Crystal & Space group & Case & Theory & Remark & Surface formation energy [J/m2] \\
\hline
full-Heusler ScPd$_{2}$Sn (110) & - & thickness t = 4.6 Å & DFT-HSE06 & doubtful: it includes the strain energy of another functional's geometry & 1.17 \\
Rb2KOCl & Cmcm & (100) surface, 8.2 Å film & DFT-PBEsol & - & 0.30 \\
K3BiO4 & P-1 & (010) surface, 12.3 Å film & PET-OMat-S (machine-learned potential) & - & 0.45 \\
TiNbMoAl & P4mm & (110) surface, 4.6 Å film & PET-OMat-S (machine-learned potential) & - & 2.02 \\
CaMg$_{3}$Zn (010) & P2$_{1}$/m & thickness t = 8.5 Å & vdW-DF-cx & - & 0.99 \\
Ag$_{4}$Cu$_{3}$ (100) & I4mm & thickness t = 4.2 Å & DFT-HSE06 & doubtful: it includes the strain energy of another functional's geometry & 1.05 \\
MgTaIrZn (110) & F-43m & thickness t = 17.7 Å & GAM & doubtful: it includes the strain energy of another functional's geometry & 2.12 \\
CsCuSe & Cmcm & (100) surface, 5.4 Å film & DFT (LDA) & doubtful: it includes the strain energy of another functional's geometry & 0.27 \\